compound & space group & system & method & remark & result \\
\hline
Mg2RhGa & #194 & - & r2SCAN+SOC & - & electronic density of states near the Fermi level (within about 0.4 eV) 0.497 states/eV per atom \\
Ru2Ni3PtAl6 & P4/mmm & Ag substituting for Ru, 1 in 8 & PBEsol & - & electronic density of states near the Fermi level (within about 0.4 eV) 0.395 states/eV per atom \\
WVS2Se2 & #1 & - & r2SCAN+D3(BJ) & - & unit cell dimension a 3.236 Å; b-axis lattice constant 5.616 Å; lattice constant c 12.79 Å \\
Ba3In2P4 & #15 & Si(In), site fraction 1/8 & r2SCAN & - & unit cell dimension a 14.02 Å; b-axis lattice constant 10.90 Å; lattice constant c 7.064 Å; average distance from the dopant site to its 4 nearest neighbors 2.326 Å; atomic volume change ΔΩ/Ω0 -1.374 % \\
YAgSnPbS4 & #10 & - & PBEsol & doubtful: the cell and its end members may not have kept one structure & ΔH_mix relative to YAgSn2S4 (P2/m) and YAgPb2S4 (P2/m) -6.158 meV atom⁻¹ \\
Sc3RuPt2 & #164 & (10-10) face, 15.8 Å slab & r2SCAN & - & electron work function 3.6 eV \\
Zr7TaC4N4 & #6 & Bi(Zr) (site 3 of 7), site fraction 1/21 & optPBE-vdW & - & electronic density of states near the Fermi level (within about 0.4 eV) 0.309 states/eV per atom \\
Pb5Se5S & C2/m & - & PET-MAD-S 1.6 (machine-learned potential) & - & bulk modulus B 40 GPa \\
Ga5Al3N6P2 & #8 & Mg(Al) (site 3 of 3), site fraction 1/6 & r2SCAN+SOC & doubtful: it includes the strain energy of another functional's geometry & energy of substitution 1.0 eV \\
Mg2NiO3 & #164 & Va(Mg)^{0}, 54-atom host supercell & PBEsol & - & net spin magnetisation per cell 16 μB; maximum local spin moment 1.544 μB \\
Rh5Pt4 & #139 & (001) face, 5.8 Å slab & r2SCAN & - & electron work function 5.3 eV \\
Ba3Zr2PbO9 & P-3m1 & - & HSE06 & - & computed largest gap near EF 4.401 eV; computed occupied-unoccupied gap 4.401 eV \\